Computed values

rhombohedral GeSc2SeTe3 (R3m); vdW-DF (remark: doubtful: so small a gap may close between the k-points); calculated band gap Eg: 0.03 eV
hexagonal InS (P63/mmc), starting prototype: NiAs; rev-vdW-DF2; calculated band gap Eg: 0.00 eV [experiment: InS (orthorhombic, Pnnm): band gap = 1.9 eV]
SrMgS2 (R-3m); GW (G₀W₀@PBE); calculated band gap Eg: 4.00 eV
CdMgSSe (P3m1), +1.5% biaxial strain in the (11-20) plane; B3LYP; calculated band gap Eg: 2.45 eV
HfO2 (P42/nmc), +2% biaxial strain in the (001) plane; rSCAN; calculated band gap Eg: 4.86 eV [experiment: HfO2 (phase not stated): band gap = 6.0 eV (gate oxide)]
orthorhombic CoIrGeSi (Pmn21); DFT (PBE); calculated band gap Eg: 0.00 eV
rhombohedral InAlPAs (R3m), strained +4.5% in shear between [1-100] and [0001]; HSE06+D3(BJ); calculated band gap Eg: 1.36 eV
monoclinic SrSn3O4 (Cm); rev-vdW-DF2; calculated band gap Eg: 0.84 eV
Ga3PAs2 (P3m1), -1.5% biaxial strain in the (0001) plane; DFT (PBE); calculated band gap Eg: 0.63 eV
zircon-type YAsO4 (I41/amd); PBE0@PBE; calculated band gap Eg: 6.40 eV
willemite-II Si3N4 (I-43d); HSE06@PBE; calculated band gap Eg: 5.50 eV [experiment: Si3N4 (amorphous): band gap = 5.0 eV (stoichiometric)]
2H-PbI2, -0.75% (0001) biaxial strain; DFT (LDA); calculated band gap Eg: 1.90 eV [experiment: unstrained PbI2 (P-3m1): band gap = 2.53 eV (low temperature, exciton energy plus binding energy, exciton spectroscopy)]
trigonal SnMoS3Se (P3m1); RPBE; calculated band gap Eg: 0.00 eV
cubic ordered Zn0.25Cd0.75Se (P-43m); PBE0@PBE; calculated band gap Eg: 2.35 eV
monoclinic ordered Ti0.5Zr0.5Te2 (P2/m), +2.4% strain along [010], no Poisson relaxation; DFT (LDA); calculated band gap Eg: 0.00 eV
tetragonal ordered Ge0.5Si0.5S2 (I-4); PBE0@PBE; calculated band gap Eg: 4.15 eV